Simulation summary

Compound	Symmetry	Case	Functional	Result
Be2Ge2PSb2As	P1, triclinic	-	PBEsol	formation energy -0.05 eV per atom
(110)-oriented Ni2AgSi surface	P4/mmm, tetragonal	film 7.7 angstroms in thickness	SevenNet-l3i5 (machine-learned potential)	surface energy 1.08 J/m²
(0001)-oriented Ti6Bi2N surface	P-3m1, trigonal	film 14.4 angstroms in thickness	r2SCAN	density of states within about 0.2 eV of the Fermi level 1.114 states/eV per atom
Ni8Al	I4/mmm, tetragonal	-	PBEsol+SOC	density of states within about 0.2 eV of the Fermi level 1.356 states/eV per atom; largest spin moment on one atom 0.391 μB; largest orbital moment on one atom, in size 0.028 μB